crystal & symmetry & case & functional & remark & result \\
\hline
Y2Pd6Sb3 & P-62m & (10-10) surface, 6.6 Å film & PBEsol & - & density of states within about 0.2 eV of the Fermi level 0.795 states/eV per atom \\
Ba3ScNb2O9 & P-3m1, trigonal & neutral Ba vacancy (V_Ba) (site 1 of 2), 30-atom cell, from the pure elements & optPBE-vdW & doubtful: it includes the strain energy of another functional's geometry & formation energy 3.52 eV \\
Ta2Sn3S2Se8 & P3m1, trigonal & neutral Se vacancy (V_Se) (site 3 of 8), 45-atom cell & rVV10 & doubtful: the cells may differ in a second way, such as a distortion that only some of them made, so their differences needn't come from the stated change & density of states within about 0.4 eV of the Fermi level 0.297 states/eV per atom \\
Ta2WMo8 & C2/m, monoclinic & - & EAM (force field) & - & lowest optical phonon at the zone centre (negative if imaginary) 99.77 cm⁻¹ \\